Compound, Symmetry, System, Theory, Remark, Result
hafnon (HfSiO4), -, "substitutional titanium on the hafnium site, in its lowest form at each charge", DD-r²SCAN, not checked against measurements, acceptor ionization energy (-1/0) 4.34 eV; pressure coefficient of ε(0/-1) − EV 39 meV/GPa; d[EC − ε(0/-1)]/dP -15 meV/GPa
"N-doped amorphous In-Ga-O (one N_O, In:Ga = 1:2)", -, "at an O site originally bonded to Ga at 1.89 Å, Ga at 2.10 Å, In at 2.21 Å, In at 2.24 Å", r²SCAN, "a learned potential made the glass; not checked against measurements, and a related check on crystals missed; one site in one model", "incorporation energy of ½N2 into the O vacancy (initial charge 0, final charge -1, Fermi energy at the CBM, negative if exothermic) -0.20 eV; incorporation energy of ½N2 into the O vacancy (initial charge +2, final charge -1, Fermi energy at the CBM, negative if exothermic) 0.64 eV"
intermediate in the aqueous cleavage of the Si-Cl bond of Si(OSiH3)2(OH)-Cl (a cluster model of SiO2 with leftover Cl) by F⁻, -, "3 further explicit waters, etchant at 1 mol/L, associative path; at this point: adduct", ωB97M-V/SMD//B3LYP-D4, -, Wiberg bond index of the Si–Cl bond to the leaving group 0.41; q_IAO(central Si) 1.85 e; leaving-chlorine IAO charge -0.62 e; Wiberg bond order of the new Si–F bond 0.48
Ce-doped polar orthorhombic ZrO2 (Pca2₁) with Ce on 12.5% of cation sites, -, "(001) film at 0% biaxial strain, one quasi-random Zr28Ce4O64 cell", r²SCAN, not checked against measurements, lattice parameter a 5.323 Å; cell length b 5.123 Å; lattice constant c 5.155 Å
c-Si, -, "substitutional aluminum impurity complexed with a substitutional nitrogen impurity, charge -1, spin 1/2, about Cs symmetry, nucleus: Al with 1 N at 1.95 Å and 3 Si at 2.45 to 2.50 Å, part of the defect, 3.67 Å from the atom with the most spin", HSE, the isotropic part lacks core polarization, smallest-magnitude principal value of the ²⁷Al hyperfine tensor -4.15 MHz; intermediate-magnitude principal component of A(²⁷Al) -5.48 MHz; aluminum-27 A-tensor principal value with the largest magnitude -6.18 MHz
polar o-phase (Pca21) HfO2 (110) film with 8 layers of metal ions and vacuum on both sides, -, "polar axis c, bare", r²SCAN+rVV10, not checked against measurements, E_surf (mean of both faces) 2.07 J m-2; total energy relative to the bulk m-phase (P21/c) 635.0 meV per cation; parent bulk phase energy with the monoclinic (P21/c) bulk set to zero 44.8 meV per cation; unsigned vacuum potential jump ΔV_vac between opposite faces 0.00 eV
ordered Hf0.5Zr0.5O2, "Cmmm, #65", interstitial arsenic, HSE, a lower state may be missing; a charge may not be stable; the host's gap may be too narrow; this method missed its lab check, ε(-4/-3) − Ev 4.91 eV; Ec − ε(-4/-3) 0.41 eV
"AlN (wurtzite), Mg content 16.7% and Hf content 16.7% of cation sites", -, "(0001) film at +1% biaxial strain, one quasi-random Al32Mg8Hf8N48 cell, single domain", DFT-LDA, not checked against measurements, "piezoelectric tensor component e33 2.98 C/m2; piezoelectric tensor component e31 -0.73 C/m2; piezoelectric tensor component e15 -0.25 C/m2; thin-film piezoelectric stress constant e31,f (clamped) -2.75 C/m2"
oxygen vacancy near the a-SiO2/a-InGaZnO4 interface, -, "5.3 Å into the amorphous InGaZnO4 from interface 2, at a site bonded to 2 In + 2 Zn, Fermi level at the VBM of amorphous InGaZnO4, against O2 molecules", HISS, one site in one model; not checked against measurements, E_form(q = 0) 3.88 eV
rutile TiO2, -, "(100) film clamped to the lattice of MoO2, space group C2, the ideal rutile cell's axes", r²SCAN+rVV10, not checked against measurements, lattice parameter a 4.551 Å; unit-cell dimension b 4.848 Å; lattice parameter c 2.781 Å; V/f.u. 30.67 Å³
Cl atom loss from gaseous YCl3(CO) to form YCl2(CO), -, -, CCSD(T)//ωB97X-D3(BJ), not checked against measurements, bond dissociation energy at 0 K 5.24 eV
an isolated pair of neutral Se and Zr atoms, -, "lowest electronic state found, positive if the Zr end is positive", scalar-relativistic r²SCAN, -, dipole moment at R = 0.3 Å -2.02 D; dipole moment at R = 0.35 Å -0.18 D; dipole moment at R = 0.4 Å 1.08 D; dipole moment at R = 0.45 Å 0.60 D; dipole moment at R = 0.5 Å 3.01 D; dipole moment at R = 0.6 Å 2.29 D
amorphous In-Ga-O with In:Ga = 1:1, -, "In atom (neighbours O at 2.10, 2.12, 2.18, 2.24, 2.26 and 2.44 Å; nearest metal Ga at 3.06 Å; 4.8 Å from the defect) at an O vacancy holding one H (charge 0; as H on metal; the missing O was bonded to 1 In and 2 Ga; nearest metals In at 1.6 Å, Ga at 2.0 Å, Ga at 2.7 Å, Ga at 3.5 Å and In at 3.7 Å)", r²SCAN, a learned potential made the glass; this form is never the stable one in HSE06, integrated s spin density within the atom's PAW sphere 0.002 electrons; np↑ − np↓ within the atomic PAW sphere 0.001 electrons; d component of the site-projected spin magnetisation (PAW sphere) 0.001 electrons
bare Mo(110), -, "reaction Al(iBu)3 → Al(iBu)2* + iBu* (Al(iBu)3 = triisobutylaluminium), 1.54 nm² cell, gas at 10 Pa", transition-state theory on r²SCAN+rVV10, this method missed its lab check on sticking probabilities, "Arrhenius activation energy Ea with the adsorbed state as initial state, T = 250 °C 0.12 eV; log10 of the prefactor of the reaction from the adsorbed state in s⁻¹ at 250 °C 13.2; log10[k(250 °C)/s⁻¹] for the adsorbed precursor state reacting 12.1; log10 kr (reverse reaction, kr in s⁻¹) at 250 °C 4.8; log10 of the probability of reaction per gas-surface collision at 250 °C 0.0"
"GaN (wurtzite), Mg content 16.7% and Si content 16.7% of cation sites", -, "(0001) film at -2% biaxial strain, one quasi-random Ga32Mg8Si8N48 cell", r²SCAN, the same calculation in r2SCAN+rVV10 missed its lab check, "high-frequency dielectric constant perpendicular to the c axis 4.91; ε∞,∥ 5.19"
sphalerite-structure AlN:Lu (4.17 at.% of cations), -, "stress-free, one quasi-random Al46Lu2N48 cell", DFT-LDA, not checked against measurements, lattice parameter a 4.371 Å